B1 strontium oxide / HSE06 / CBM effective mass: 0.50 m_e [observed: electron mass 0.77 m_e (polaron, Hall mobility)]
trigonal Al$_2$InSb$_4$Sc (space group P3m1), m/n superlattice, m = 1, n = 1 / PBEsol / ΔE$_f$: -0.11 eV atom⁻¹
orthorhombic AlCr$_5$GaMo (space group Pmm2), m/n superlattice, m = 1, n = 1 / r2SCAN / density: 7.576 g/cm³ / mean nearest-neighbour (NN) spacing: 2.347 Å / unit-cell edge length a: 4.615 Å / cell length b: 4.618 Å / lattice constant c: 4.655 Å / average distance from Ga to its 12 nearest neighbors: 2.591 Å
rock-salt NbC (space group Fm-3m) / r2SCAN / ΔE$_f$: -0.70 eV atom⁻¹ [observed: formation enthalpy -138.1 kJ/mol (cubic, 298 K)]
monoclinic bismuth niobate (BiNbO$_4$) (space group P2/c) / r2SCAN / density: 7.653 g/cm³ / mean nearest-neighbour (NN) spacing: 1.996 Å / unit-cell edge length a: 5.261 Å / cell length b: 5.637 Å / lattice constant c: 5.384 Å / β (conventional cell): 96.08 ° [observed: BiNbO4 (phase not stated): density 7.297 g/cm³ (from XRD lattice parameters)]
monoclinic As$_2$Ba$_2$CaCd$_2$MgSb$_2$ (space group Cm) / WC / computed E$_g$: 0.27 eV
monoclinic AlCd$_4$GaMg$_2$ (space group C2/m), m/n superlattice, m = 2, n = 2 / PBEsol (remark: doubtful: differences from other cells or methods may come from unequal k-meshes, smearings or other settings) / mean nearest-neighbour (NN) spacing: 2.889 Å / unit-cell edge length a: 10.95 Å / cell length b: 3.224 Å / lattice constant c: 18.19 Å / average distance from Ga to its 11 nearest neighbors: 2.967 Å / average distance from Al to its 11 nearest neighbors: 2.966 Å
tetragonal BaCoP$_2$Rh (space group I$\bar{4}$m2) / OFR2 (remark: doubtful: it includes the strain energy of another functional's geometry) / ΔE$_f$: -0.93 eV atom⁻¹
CdHgSe2 (space group P4/mmm), 1 + 1 superlattice / r2SCAN / density: 8.354 g/cm³ / mean nearest-neighbour (NN) spacing: 2.858 Å / unit-cell edge length a: 4.042 Å / lattice constant c: 5.729 Å / average distance from Cd to its 6 nearest neighbors: 2.860 Å / average distance from Hg to its 6 nearest neighbors: 2.860 Å
tetragonal Al$_2$Fe$_4$HfTi (space group P4/mmm), m/n superlattice, m = 1, n = 1 / TASK (remark: doubtful) / computed E$_g$: 0.00 eV
tetragonal Fe$_3$NiPd$_2$Pt$_2$ (space group I4mm), m/n superlattice, m = 1, n = 1 / HSE06 / computed E$_g$: 0.00 eV
orthorhombic HfSiW (space group Pnma) / r2SCAN+rVV10 / ΔE$_f$: -0.67 eV atom⁻¹